Calculated properties

PBE+D3(BJ) run on anti-Ruddlesden–Popper Ca4Bi2O, uniaxial [001] strain of +3% finished: strain energy per atom = 5.366 meV/atom, longitudinal stress in uniaxial tension (+) or compression (−) = 2.108 GPa